Formula & Symmetry & System & Method & Result \\
\hline
Sb$_{5}$Se$_{5}$S$_{2}$(100) slab & C2/m & 6.6 Å film & BEEF-vdW & calculated VBM–CBM gap 0.0 eV \\
LaIrGe$_{2}$Si(100) slab & I4mm & 4.4 Å film & SevenNet-0 (machine-learned potential) & surface energy per unit area 0.8 J/m^2 \\
LaOs2B2 & Fddd & neutral Xe interstitial, 30-atom cell & r²SCAN & max. displacement of host atoms 1.291 angstrom \\
Mn2Fe4Ni & R-3m & (0001) surface, 13.9 Å film & PBEsol+DMFT & maximum dynamically screened moment of a d shell in the paramagnetic state 1.530 Bohr magnetons; largest instantaneous d-shell magnetic moment 2.283 Bohr magnetons; quasiparticle mass enhancement 1/Z 2.477 \\